Within one-shot HSE06 on r2SCAN+rVV10 orbitals and geometries, a free-standing (-111) film of 2 cation layers cut from monoclinic (P21/c) Hf0.5Zr0.5O2 (Hf and Zr in alternate planes, in-plane lattice relaxed, with areas as cut, bare) (remark: not checked against measurements) is found to have a surface energy (mean of both faces) of 1.0 J/m2 and an energy relative to the bulk monoclinic (P21/c) phase of 671.4 meV per cation.
Within r2SCAN+rVV10, an antipolar Pbca HfO2 (011) slab in vacuum (7 cation layers) (pristine surface, indexed using lattice parameters 10.0, 5.2 and 5.0 Å) (remark: not checked against measurements) is found to have a surface energy (mean of both faces) of 2.2 J/m2, an energy relative to the bulk monoclinic (P21/c) phase of 726.1 meV per cation, an energy of the crystal that it was cut from relative to the bulk monoclinic (P21/c) phase of 24.0 meV per cation and a magnitude of the difference between its faces' vacuum levels of 0.00 eV.
Within r2SCAN on r2SCAN+rVV10 geometries, a free-standing ZrO2 slab (parent phase: tetragonal P42/nmc, orientation: (001), cation layers: 4) (pristine surface, indexed using lattice parameters 3.6, 3.6 and 5.2 Å) (remark: not checked against measurements) is found to have a surface energy (mean of both faces) of 1.4 J/m2, an energy relative to the bulk monoclinic (P21/c) phase of 632.3 meV per cation, an energy of the crystal that it was cut from relative to the bulk monoclinic (P21/c) phase of 79.8 meV per cation and a magnitude of the difference between its faces' vacuum levels of 0.00 eV.
an unsupported 6-cation-layer slab model of the (11-20) surface of α-Al2O3 (corundum, R-3c) (hkl in the 4.8 × 4.8 × 13.0 Å cell setting, O → 2 F substitution at a coverage of 1 per 36 Å² on each surface) was studied in r2SCAN on r2SCAN+rVV10 geometries (remark: not checked against measurements), where its surface energy (mean of both faces, relative to the crystal and free HF and H2O at 0 K) equals 0.8 J/m2, its energy relative to the bulk α (corundum, R-3c) phase and free HF and H2O at 0 K equals 149.3 meV per cation, its energy change from the bare film (per O replaced by 2 F, taking up HF and giving off H2O, negative if favorable) equals -3.289 eV and its magnitude of the difference between its faces' vacuum levels equals 0.00 eV.